DFT results

r2SCAN ΔSCF on r2SCAN+rVV10 geometries gives an N atom (in C8H19MoN2S; bonded to C and Mo; one of 2 alike) of the adsorbed product of the step O-Mo(NtBu)2(NMe2)* + H2S → O-Mo(NtBu)2(SH)* + HNMe2 (earlier: Mo(NtBu)2(NMe2)2 binds at O-H and loses NMe2 as HNMe2) on low-cristobalite SiO2 (101) facet terminated by single silanols at 4.9/nm² (coverage 0.61 × 10¹⁴ cm⁻²) (remark: not checked against measurements; the product may have lower forms) a core-level N 1s binding-energy shift (relative to N bonded to C and Mo in gaseous Mo(NtBu)2(NMe2)2) of 0.91 eV, an initial-state part of the N 1s shift (relative to N bonded to C and Mo in gaseous Mo(NtBu)2(NMe2)2) of 1.33 eV and a final-state (screening) part of the N 1s shift (relative to N bonded to C and Mo in gaseous Mo(NtBu)2(NMe2)2) of -0.42 eV. RPBE predicts that an isolated Al atom adsorbed at the B-type ledge of Rh(111) (triangular microfacet geometry) (remark: the same calculation in r2SCAN+rVV10 missed its lab check on metal adatoms) has an E_ads at the step foot (vs. free atom, negative = bound) of -4.753 eV. PBEsol gives ZrO2:(Y,Cl) in the polar Pca2₁ phase, 3.12% cation-site Y and 1.56% anion-site Cl (fully relaxed (zero stress), one Zr31YO63Cl SQS realization, single ferroelectric domain, Voigt axes 1 ∥ long lattice vector and 3 ∥ P counted from fluorite) (remark: not checked against measurements) an e33 piezoelectric coefficient of -1.59 C m⁻², an e31 piezoelectric coefficient of -1.61 C m⁻², an e32 piezoelectric coefficient of -1.80 C m⁻², an e15 piezoelectric coefficient of -0.28 C m⁻² and an e24 piezoelectric coefficient of 0.73 C m⁻². rev-vdW-DF2 predicts that the band of the rock of CH3 bonded to N (the 3rd highest in wavenumber of 4 such; one mode per cell) at the reacting site before the step O-H* + O-SiMe2(NMe2)* → (O)2SiMe2* + HNMe2 (earlier: SiMe2(NMe2)2 binds at O-H and loses NMe2 as HNMe2) on amorphous InGaZnO4 slab bearing 6.9 OH per square nanometer of surface (cell covering 1.2 square nanometres) (remark: such values missed their lab check in r2SCAN+rVV10; one small patch, and a learned potential made the glass) has a harmonic frequency ω of 1083 cm^-1. r2SCAN+rVV10 gives a 5-atom Re cluster on bare β-Mo2N(001) (lowest form found, unreacted with the surface) (remark: this method missed its lab check; rests on an intact structure that is metastable against reacting with the surface; the slab's magnetism may be an artefact) an energy gain per atom on clustering of isolated adatoms (positive if clustering is favourable) of 1.20 eV, an energy required to detach a single atom from the cluster onto the bare surface as an isolated adatom of 2.37 eV, an E_f/atom, referenced to the bulk metal of 1.64 eV, an energy released per atom on forming the adsorbed cluster from free gas-phase atoms (positive if exothermic) of 6.32 eV and a binding energy relative to separate adsorbed clusters of 3 and 2 atoms (positive if bound) of 3.34 eV. HSE06 gives Ga on Ge's site next to S on Ge's site in diamond-cubic Ge in Fd-3m (at the measured lattice, charge 0, spin 1/2, about C3v symmetry, nucleus: Ge with 3 Ge at 2.45 to 2.46 Å and 1 S at 2.48 Å, with the most spin, mean of 3 alike) (remark: the cell is far too small for this state; sensitive to the k-mesh) a spin density integrated over the atom's Voronoi cell of 0.118 electrons, a spin-up minus spin-down s occupation in the atom's PAW sphere of 0.015 electrons and a p-orbital spin population in the atom's PAW sphere of 0.052 electrons. DD-r2SCAN predicts that an Al-for-B substitution (Al_B) in hexagonal BN (μ_tot(q = -1) = 1 μB, μ_tot(q = -2) = 0 μB) (remark: one charge is never the lowest (negative U); such values missed their lab check) has a vertical photoionization energy for electron emission from charge state -2 of 2.01 eV and a vertical transition energy for radiative hole capture, initial charge state -2 of 4.73 eV. HSE06 on r2SCAN geometries predicts that an O atom (bonded to 2 In and 1 Ga; 3.36 Å from the defect) at an O vacancy with one H 2.2 Å away (charge -1; as H on metal; the missing O was bonded to 4 In; the metals nearest to the vacant site are In at 1.8 Å, In at 2.0 Å, In at 2.4 Å, In at 2.6 Å and In at 3.7 Å) in amorphous In-Ga-Zn oxide (In:Ga:Zn = 3:1:1) (remark: such values missed their lab check; a learned potential made the glass; it may ionize in a larger cell; metals trap two of the electrons, and in HSE06 such forms are almost never as stable as charge +1) has a C_Q(¹⁷O) of 5.53 MHz. LAK on r2SCAN geometries gives an O atom (bonded to 1 In and 3 Zn; 3.20 Å from the defect) at an O vacancy holding two H (charge 0; as two H on metals; the missing O was bonded to 1 In and 3 Zn; nearest metals In at 2.0 Å, Zn at 2.1 Å, Zn at 2.1 Å, Zn at 2.3 Å and In at 3.3 Å) in indium zinc oxide (amorphous, 1 In per 3 Zn) (remark: such values missed their lab check; a learned potential made the glass; the sign means little, as η is near 1) a C_Q(¹⁷O) of -2.42 MHz. r2SCAN+rVV10 + harmonic transition-state theory on rescaled rev-vdW-DF2 geometries and vibrations gives inward diffusion of boron at the Al-terminated (110) face of γ-TiAl (indices of the four-atom cell, 1.5 B atoms/nm², from its most stable site on the surface to that up to 2.15 Å deep) (remark: not checked against measurements; the slab may have a lower magnetic state) a common logarithm of the first-order rate constant (s⁻¹) at 200 °C of -0.1, a common logarithm of the first-order rate constant (s⁻¹) at 300 °C of 2.2 and a common logarithm of the first-order rate constant (s⁻¹) at 400 °C of 3.8. r2SCAN predicts that an extra Pd atom in amorphous MoN (relaxed from the largest voids, mean over sites) (remark: this method missed its lab check; a learned potential made the glass; some hops end in hardly any well; the glass settled further at some sites; single hops understate the barrier to diffusion) has a lowest single-hop migration barrier of 1.26 eV. PBEsol on HSE06 geometries gives a pair made of a missing P atom and a N-for-P substitution (v_P–N_P) in cubic InP in F-43m, cubic (charge 0, spin 1/2, about C1 symmetry, nucleus: In with 1 N at 2.23 Å and 3 P at 2.58 to 2.59 Å, 3.72 Å from the atom with the most spin) (remark: this charge is never the stable one; the isotropic part lacks core polarization) an isotropic hyperfine coupling constant a_iso for ¹¹⁵In of 228 MHz and an anisotropic ¹¹⁵In hyperfine interaction constant b (A∥ = a + 2b) of 8.20 MHz.